formula & system & theory & Wiberg index of the scissile Si–N bond to the leaving group & charge of the central Si in Knizia's intrinsic atomic orbital scheme [e] & IAO partial charge of the leaving nitrogen atom [e] \\
\hline
second transition state in the aqueous cleavage of the Si-N bond of SiF3-NHSiH3 (a cluster model of silicon nitride) by HF with H3PO4 & 3 further explicit waters, etchant at 1 mol/L, its parts already together, associative path; at this point: H transfer & ωB97M-V/SMD//B3LYP-D4 & 0.63 & 2.04 & -1.08 \\
second intermediate for Si-N bond breaking in Si3N4 wet etching by aqueous NH$_{3}$ (cluster model Si(OH)$_{3}$-NHSiH$_{3}$) & 3 further explicit waters, etchant at 1 mol/L, associative path; at this point: adduct & ωB97M-V/SMD//B3LYP-D4 & 0.38 & 1.85 & -0.94 \\
fourth intermediate in the aqueous cleavage of the Si-N bond of Si(NH2)3-NHSi(OH)3 (a cluster model of silicon nitride) by HF with H3O⁺ & 3 further explicit waters, etchant at 1 mol/L, its parts already together, associative path; at this point: adduct & ωB97M-V/SMD//B3LYP-D4 & 0.65 & 1.78 & -1.22 \\
fifth intermediate in the aqueous cleavage of the Si-N bond of Si(NH2)3-N(SiH3)2 (a cluster model of silicon nitride) by water (helped by HF) & 3 further explicit waters, etchant at 1 mol/L, associative path; at this point: adduct & ωB97M-V/SMD//B3LYP-D4 & 0.60 & 1.73 & -1.32 \\